DFT-r2SCAN run on Zn2SnGeSb4 (I-4) finished: r2SCAN-BTE κl ∥ a at room temperature = 12.86 W/(m K), phonon thermal conductivity along b at room temperature from r²SCAN Boltzmann transport calculations = 12.86 W/(m K), lattice thermal conductivity along the c axis at room temperature (BTE, r2SCAN) = 12.81 W/(m K), phonon mean free path at 50% cumulative lattice thermal conductivity at room temperature (BTE, r2SCAN) = 196.3 nm, mean κ_lat at room temperature with no phonon–isotope scattering (r2SCAN phonon BTE) = 13.14 W/(m K), fractional four-phonon contribution to the inverse lifetime of heat-carrying phonons at room temperature from Boltzmann transport theory at the r2SCAN level = 12.7 %
r²SCAN with the coupling to phonons run on Dy2MgSi2 (P4/mbm) finished: r2SCAN electronic specific heat coefficient γ, including any spin-orbit correction = 4.11 mJ/(mol K²)